First-principles data

Calculations on Hf2ZrC3 (space group P2/m) with DFT-PBE yield a heat of formation of -1.0 eV atom⁻¹.